Calculated properties

With HSE06, we obtain for the (001) surface plane of reidite (O4SiZr) (13.3 Å film) a calculated minimum vertical band gap of 5.808 eV. Calculations on the (11-20) surface plane of AsBrCaCd (space group P-6m2) (9.6 Å film) with PBEsol yield a calculated minimum vertical band gap of 1.549 eV.